Computed values

- ordered MgTe₀.₇₅S₀.₂₅ (I-42m): r2SCAN+rVV10 net spin moment 0.00 μ_B/atom
- LuBi3Cu4W8O32 (P-1): HSE net spin moment 0.00 μ_B/atom
- ordered MoTe₁.₅Se₀.₅ (P-6m2): r2SCAN+rVV10 net spin moment 0.00 μ_B/atom
- La2ZnPtO6 (P21/c): r²SCAN net spin moment 0.00 μ_B/atom